B2GP-PLYP-D3(BJ)//ωB97X-D3(BJ) gives the gas-phase dissociative ionization e⁻ + (CH2SiH2)2 → C2H7Si2 (SMILES [CH]1[SiH2]C[SiH2]1) + H⁺ + 2 e⁻ (parent molecule: 1,3-disilacyclobutane) (remark: not checked against measurements) a thermodynamic threshold energy at 0 K of 17.69 eV.